Simulation summary

crystal; space group; case; functional; remark; hole effective mass mh* harmonically averaged over directions [m_0]
In3 N8 V3; Pm, monoclinic; +3.6% biaxial strain parallel to (001); PBE; doubtful; 1.573
YInGa4Al2N8; Pm; +2.4% uniaxial strain along [100]; LDA; -; 0.860
Al1 As3 Ga1 In1; Cm, monoclinic; under uniaxial strain of +1% in the [001] direction; r2SCAN; -; 0.152
ScAl3O6; Cm; -; r2SCAN; -; 3.698